According to DFT-PBEsol, CrLaKO3 (Imm2) (remark: not the ground state) has a formation enthalpy of -2.18 eV atom⁻¹.